First-principles data

- a 5-layer stack of BN in Ab Ba Cb Bc Cb stacking, sites lettered from the bottom, anions in capitals: optB86b-vdW (remark: not checked against measurements; this method probably binds layers somewhat too strongly) layer-layer binding energy per vdW interface 25.41 meV Å⁻²
- bilayer of WSiGeN4 (N-Si-N-W-N-Ge-N from the bottom) on WSiGeN4 (N-Ge-N-W-N-Si-N from the bottom) sliding from AbBcBbA BcCaCcB to AbBcBbA CaAbAaC stacking, stacking listed bottom to top, anions in uppercase: optB86b-vdW (remark: not checked against measurements; this method probably binds layers somewhat too strongly) interlayer binding energy 27.49 meV Å⁻², energy barrier to lateral sliding of the layers 13.60 meV per unit cell, interlayer sliding barrier per unit area 1.796 meV Å⁻²
- parallel bilayer of Bi2SeTe2 sliding from AbCaB CaBcA to AbCaB AbCaB stacking, stacking listed bottom to top, anions in uppercase: DFT (LDA) (remark: not checked against measurements; the LDA lacks long-range dispersion) interlayer binding energy (in AbCaB CaBcA stacking) 17.73 meV/Å²
- a stack of MoS2, WS2 and WS2 (bottom to top) in AbA BcB CbC stacking, sites lettered from the bottom, anions in capitals, strained to a common lattice: optB86b-vdW (remark: not checked against measurements; this method probably binds layers somewhat too strongly) layer-layer binding energy per vdW interface 25.14 meV Å⁻²
- 6L MoS₂ (AbA/CaC/AbA/BcB/AbA/BcB), stacking listed bottom to top, anions in uppercase: DFT (LDA) (remark: not checked against measurements; the LDA lacks long-range dispersion) layer-layer binding energy per vdW interface 12.55 meV Å⁻²
- bilayer of GaSe-type In2SSe (S-In-In-Se from the bottom) on InSe sliding from AbbA BaaB to AbbA CbbC stacking, stacking written from the bottom layer up, anion sites capitalized, lattice mismatch fully accommodated by strain: r²SCAN+rVV10 (remark: not checked against measurements) interlayer binding energy (in AbbA BaaB stacking) 14.91 meV/Å², ΔE_s per unit cell, starting from AbbA BaaB stacking 20.58 meV per unit cell, sliding barrier per area (out of AbbA BaaB stacking) 1.511 meV/Å², energy barrier for interlayer sliding away from AbbA CbbC stacking 18.57 meV per unit cell, peak interlayer shear stress (out of AbbA BaaB stacking) 312 MPa
- PtSe₂/In₂Te₃ heterobilayer with polar α-In₂Se₃-type In₂Te₃, 2×2/√3×√3 stacking, 30° rotation, mismatch taken up by the polar layer, its sixfold-coordinated side facing PtSe₂ and its dipole pointing away: r²SCAN+rVV10 (remark: not checked against measurements) interlayer binding energy 14.25 meV Å⁻², perpendicular distance between facing atomic planes of neighbouring layers 3.500 Å, electrostatic potential difference (top vacuum minus bottom vacuum) -1.103 V, electron transfer to PtSe₂ from the polar layer 2.90 ×10¹² cm⁻²
- ZrSSe(S-Zr-Se)/SnS₂ on sliding AbC AcB → AbC BaC, ZrSSe on top and its atoms listed from the bottom, stacking written from the bottom layer up, anion sites capitalized, lattice mismatch fully accommodated by strain: DFT (LDA) (remark: not checked against measurements; the LDA lacks long-range dispersion) interlayer binding energy per area in AbC BaC stacking 11.92 meV Å⁻²
- 6L WS₂ (AbA/CaC/AbA/BcB/AbA/BcB), stacking listed bottom to top, anions in uppercase: DFT (LDA) (remark: not checked against measurements; the LDA lacks long-range dispersion) layer-layer binding energy per vdW interface 12.09 meV Å⁻²
- bilayer of ZrSSe (S-Zr-Se from the bottom) sliding from AbC AbC to AbC BcA stacking, stacking listed bottom to top, anions in uppercase: rev-vdW-DF2 (remark: not checked against measurements; sensitive to the choice of valence shells) E_b in AbC AbC stacking 19.80 meV Å⁻², energy barrier for sliding out of AbC AbC stacking 34.33 meV per unit cell, sliding barrier per area out of AbC AbC stacking 2.876 meV Å⁻², barrier for layer sliding away from the AbC BcA registry 2.50 meV per unit cell, peak interlayer shear stress out of AbC AbC stacking 511 MPa
- bilayer of α-In₂Se₃-type In₂Te₃, upper layer fourfold side up and lower layer fourfold side down, sliding from AbBcA BaCcB to AbBcA CbAaC stacking, stacking listed bottom to top, anions in uppercase: optB86b-vdW (remark: not checked against measurements; a layer's own planes slip at some shifts, so it may keep its form only by symmetry; sensitive to the choice of valence shells) interlayer binding energy 21.32 meV Å⁻²
- a bilayer of GaSe-type Ga2SeTe (Se-Ga-Ga-Te from the bottom) on ZrSe2 sliding from AbC AbbA to AbC BccB stacking, sites lettered from the bottom, anions in capitals, strained to a common lattice: DFT (LDA) (remark: not checked against measurements; rough, as the gap is nearly or fully closed; the LDA lacks long-range dispersion) interlayer binding energy (in AbC AbbA stacking) 12.44 meV/Å²
- PtSSe (S-Pt-Se from the bottom) on PtSe₂ bilayer sliding from AbC AbC to AbC BcA stacking, stacking written from the bottom layer up, anion sites capitalized, lattice mismatch fully accommodated by strain: optB86b-vdW (remark: not checked against measurements; sensitive to the choice of valence shells) E_b in AbC AbC stacking 27.69 meV Å⁻², energy barrier for sliding out of AbC AbC stacking 74.15 meV per unit cell, sliding barrier per area out of AbC AbC stacking 6.371 meV Å⁻², barrier for layer sliding away from the AbC BcA registry 6.20 meV per unit cell, peak interlayer shear stress out of AbC AbC stacking 1413 MPa
- parallel bilayer of CdBr₂ sliding from AbC AbC to AbC BcA stacking, stacking listed bottom to top, anions in uppercase: DFT (LDA) (remark: not checked against measurements; the LDA lacks long-range dispersion) E_b in AbC AbC stacking 7.56 meV Å⁻²
- 5-layer MoSe₂ in AbA BcB CaC BcB CaC stacking, stacking listed bottom to top, anions in uppercase: optB86b-vdW (remark: not checked against measurements; sensitive to the choice of valence shells) layer-layer binding energy per vdW interface 24.98 meV Å⁻²
- bilayer of HfSSe (S-Hf-Se from the bottom) sliding from AbC AcB to AbC BaC stacking, stacking listed bottom to top, anions in uppercase: rev-vdW-DF2 (remark: not checked against measurements; sensitive to the choice of valence shells) interlayer binding energy per area in AbC BaC stacking 18.19 meV Å⁻², sliding barrier per cell (AbC BaC start) 14.34 meV per unit cell, ΔE_b/A for sliding out of AbC BaC stacking 1.226 meV Å⁻², sliding barrier per cell (AbC AcB start) 10.20 meV per unit cell, maximum interlayer shear stress for sliding out of AbC BaC stacking 272 MPa